crystal, space group, system, functional, remark, result
amorphous 1:4:1 indium-gallium-zinc oxide, -, "O atom (bonded to 3 Ga; 1.92 Å from the defect) at an O vacancy holding two H (charge +2; as one H on metal and a hydroxyl; the missing O was bonded to 1 In, 1 Ga and 1 Zn; nearest metals Ga at 2.0 Å, In at 2.2 Å, Zn at 2.2 Å, Ga at 3.2 Å and Ga at 3.8 Å)", r²SCAN, "not checked against measurements; a learned potential made the glass; without the cell's charged background, about 0.2 eV higher per unit of positive charge; with the core hole its sign may differ", initial-state ΔBE(O 1s) vs. the O mean in the defect-free film 0.02 eV; initial-state O 1s core-level binding energy shift relative to the same atom in the defect-free structure 0.32 eV
amorphous In2O3, -, "O atom (bonded to 3 In; 2.04 Å from the defect) at an O vacancy (charge +2; the missing O was bonded to 3 In; nearest metals In at 2.2 Å, In at 2.3 Å, In at 2.4 Å, In at 3.1 Å and In at 3.2 Å)", HSE06 on r2SCAN geometries, "such values missed their lab check; a learned potential made the glass; the sign means little, as η is near 1", ¹⁷O QCC (C_Q) 4.38 MHz
"SiO2(101) (α-cristobalite, 4.9 Cl/nm²)", -, "etch step (*O)3SiCl + H2O(g) → (*O)2SiCl(OH) + *OH (H2O breaking the Si-O back bond), in-plane cell area of 1.63 nm²", rev-vdW-DF2//r2SCAN+rVV10, not checked against measurements, ΔE_ads prior to reaction (< 0 when bound) -0.21 eV; E_rxn (product minus isolated reactants) -0.07 eV
"bare Si(111), with adatoms and rest atoms (2×2)", -, "C atom (in C2H6Ga; bonded to 3 H and Ga; one of 2 alike) of reacted GaMe3 (split into C2H6Ga (on Si) and CH3 (on Si)), coverage 0.65 × 10¹⁴ cm⁻²", r2SCAN+rVV10, the real surface's full reconstruction is left out; other products may be lower, length of the C–H bond 1.09 Å; length of the C–Ga bond 1.96 Å; height h above the top non-H atom of the adsorbate-free slab 2.2 Å
reaction RuCp2* → Ru(cyclo[CCHCHCHCH])(Cp)* + H* on Ru(0001) precovered with 3.8 CO per nm², -, A = 1.59 nm², optB88-vdW//rev-vdW-DF2, the same calculation in rev-vdW-DF2 missed its lab check on clean surfaces' barriers, "Ea from the adsorbed reactant 0.34 eV; ΔΔE_TS (covered − clean, each vs. gas phase) -0.35 eV"
ordered AlSb0.125As0.875, "F-43m, No. 216", "substitutional Ge impurity at the Sb site, alloy with an ordered atomic arrangement", HSE, -, "shortest Ge–Al separation, defect charge 0 2.43 Å; magnitude of the Ge displacement from its lattice site for defect charge 0 0.07 Å; shortest Ge–Al separation, defect charge -1 2.41 Å; magnitude of the Ge displacement from its lattice site for defect charge -1 0.01 Å"
ordered Mg0.5Zn0.5O, "Pmc21, No. 26", "substitutional K impurity at the Zn site, alloy with an ordered atomic arrangement", r2SCAN with HSE06 band edges + a polaron self-interaction correction, the host's gap may be too narrow; this method missed its lab check, acceptor ionization energy (0/-1) 1.46 eV; acceptor level (0/-1) below Ec 2.40 eV
amorphous In-Ga oxide (In:Ga = 1:1), -, "In atom (with a share of the trapped electrons; neighbours O at 2.17, 2.18, 2.19 and 2.30 Å; nearest metal In at 2.87 Å; 2.07 Å from the defect) at an O vacancy holding one H (charge -1; as H on metal; the missing O was bonded to 4 In; nearest metals In at 2.0 Å, In at 2.1 Å, In at 2.3 Å, In at 2.4 Å and In at 3.8 Å)", r2SCAN ΔSCF, "not checked against measurements; a learned potential made the glass; it may ionize in a larger cell; metals trap two of the electrons, and in HSE06 such forms are almost never as stable as charge +1; without the cell's charged background, about 0.2 eV higher per unit of positive charge", In 3d core-level binding energy shift relative to the In average in the defect-free film -0.53 eV
"W(CO)6 adsorbed on a free monolayer of MoS2, with one top S in 16 missing", -, "coverage 0.72 per nm², intact", ωB97M-V//r2SCAN+rVV10, "not checked against measurements; at best metastable, as a reacted form is lower in r2SCAN+rVV10", "adsorption energy, negative when adsorption is favourable -0.55 eV"
gaseous Sn(MeCp)2, -, name: bis(methylcyclopentadienyl)tin, G0W0@ωB97X-D3(BJ)//ωB97X-D3(BJ), not checked against measurements, "IE of occupied level 8, numbered from the top with degenerate levels merged 13.2 eV; IE of occupied level 9, numbered from the top with degenerate levels merged 14.1 eV; IE of occupied level 10, numbered from the top with degenerate levels merged 14.3 eV; IE of occupied level 11, numbered from the top with degenerate levels merged 14.4 eV; IE of occupied level 12, numbered from the top with degenerate levels merged 14.7 eV; IE of occupied level 13, numbered from the top with degenerate levels merged 15.4 eV"
"bare CoSi2(111), ending in a Si-Co-Si trilayer", -, "ordered monolayer of the phosphonic acid C6H7O3P (R-PO(OH)2 → RPO3H* + ½ H2, R = phenyl), 3.28 molecules/nm², 2 per cell", BEEF-vdW on rev-vdW-DF2 geometries, "not checked against measurements; a proton has passed between the heads, so the equation gives their average form", energy change per molecule on reaction of the gas with the uncoated surface (negative if energy is released) -1.91 eV
Cu3Al, "Pmmn, No. 59", "suspended (100)-oriented film, 0.63 nm in thickness,, a shorter than b, 3 atomic layers, 300 K, current along [001]", PBEsol on rescaled r2SCAN geometries, not checked against measurements, ballistic conductance per unit width at E − EF = -0.2 eV 8.20 G₀/nm; ballistic conductance per unit width at E − EF = -0.1 eV 8.25 G₀/nm; ballistic conductance per unit width at E − EF = +0.1 eV 7.79 G₀/nm; ballistic conductance per unit width at E − EF = +0.2 eV 7.85 G₀/nm
MgZnSe2, P-4m2, "interstitial Co, an ordered alloy, in the growth that favours it most, with chemical potentials relative to the elements of 0 eV for Co", r2SCAN+rVV10 with HSE06 band edges, a lower state may be missing; an unsure finite-size correction; not checked against measurements, formation energy at the VBM for charge state +3 0.02 eV
bare zinc-blende ZnS(110), -, "etch step *Zn + *SH + HCl(g) → *Zn-Cl + H2S(g) (HCl turning SH into H2S; once the site has reacted with 1 HCl), 1.22 nm² cell", ωB97M-V//r2SCAN+rVV10, not checked against measurements, "ΔE_ads before reaction (negative if bound) -0.55 eV; energy change of reaction, separated reactants to products after desorption 0.27 eV"
Al(CH3)Cl* → Al(CH3)* + Cl* on the Al-terminated Ni2Al3(10-11) surface, -, -, harmonic transition-state theory on RPBE//rev-vdW-DF2, -, "log10 k_fwd (s⁻¹) at 200 °C 12.2; log10 k_fwd (s⁻¹) at 300 °C 12.3; log10 k_fwd (s⁻¹) at 400 °C 12.3; log10 of the reverse rate constant in s⁻¹ at 300 °C, per site at unit coverages 7.4"
near-interface V_Ga at SiO2/GaN(1-100), -, "6.3 Å into the GaN from interface 1, site bonded to 4 N", HISS, one site in one model; shallow levels aren't counted; the defect moves or rebonds away from this site; a broken-symmetry spin state, thermodynamically stable charge state for EF at the GaN valence band maximum 4 e; stable charge state at the CBM of GaN -3 e
gaseous AlCl(NHtBu), -, name: (tert-butylamido)chloroaluminium, binary-encounter-Bethe (BEB) theory on G0W0 levels//ωB97X-D3(BJ), not checked against measurements, electron energy at which the ionization cross section peaks 69 eV
gaseous SnH3(NiPr2), -, name: (diisopropylamido)trihydridotin, binary-encounter-Bethe (BEB) theory on G0W0 levels//ωB97X-D3(BJ), not checked against measurements, electron energy at which the ionization cross section peaks 70 eV
an extra Ag atom in amorphous Ta2O5, -, Fermi level at mid-gap, HSE06 on r2SCAN geometries, not checked against measurements; a learned potential made the glass, thermodynamically stable charge state 1 e
non-crystalline Ga-Zn oxide of metal composition Ga:Zn = 5:1, -, "O atom (bonded to 2 Ga and 2 Zn; 3.95 Å from the defect) at an O vacancy with one H 2.9 Å away (charge -1; as H on metal; the missing O was bonded to 3 Ga; the metals nearest to the vacant site are Ga at 1.5 Å, Ga at 1.6 Å, Ga at 2.1 Å, Ga at 3.1 Å and Ga at 3.5 Å)", r²SCAN, "not checked against measurements; a learned potential made the glass; metals trap two of the electrons; without the cell's charged background, about 0.2 eV higher per unit of positive charge; with the core hole its sign may differ", initial-state ΔBE(O 1s) vs. the O mean in the defect-free film 0.05 eV; initial-state O 1s core-level binding energy shift relative to the same atom in the defect-free structure -0.06 eV
non-crystalline In-Ga oxide of metal composition In:Ga = 2:1, -, "Ga atom (bonded to 4 O; 3.90 Å from the defect) at interstitial H (charge -1; as H on metal; nearest metals In at 1.8 Å, In at 2.0 Å, In at 2.1 Å, Ga at 3.2 Å and In at 3.5 Å)", r²SCAN, "not checked against measurements; a learned potential made the glass; usually not the lowest form at this charge; without the cell's charged background, about 0.2 eV higher per unit of positive charge; with the core hole its sign may differ", initial-state ΔBE(Ga 1s) vs. the Ga mean in the defect-free film 0.20 eV; initial-state Ga 1s core-level binding energy shift relative to the same atom in the defect-free structure 0.00 eV
a Ga vacancy near the interface of Al2SiO5 on GaN(0001), -, "4.1 Å into the GaN from interface 2, the N face, (000-1), of GaN against Al2SiO5, at a site bonded to 4 N", HSE, one site in one model; this method missed its lab check, "isotropic hyperfine coupling constant A_iso of the 14N nucleus with the most spin density, charge state +4 33.8 MHz"
bare Mo(110), -, "ordered monolayer of C6H6O (R-OH → RO* + ½ H2, R = phenyl)", BEEF-vdW on rev-vdW-DF2 geometries, "not checked against measurements; a small difference, which magnifies errors; at one density or more, a ring has leant over, and binds through its carbons", "ΔE per added molecule (3.58 → 4.09 molecules/nm², ΔE < 0 favorable) -2.6 eV; ΔE per added molecule (4.09 → 4.77 molecules/nm², ΔE < 0 favorable) -2.7 eV"
In2O3 (Ia-3) with Br on 4.17% of the O sites (1.9×10²¹ cm⁻³), -, "periodic array of neutral dopants, at the undoped r2SCAN lattice, no spin-orbit coupling", r²SCAN, the same calculation in HSE06 missed its lab check, "Burstein–Moss shift ΔEBM (undoped host, rigid bands, same electron concentration) 1.716 eV; optical mass m_opt of the unperturbed host bands filled to the same electron concentration 0.463 m0; bare plasma frequency ωp of the pristine host under rigid-band n-type doping to the same carrier density 2.38 eV"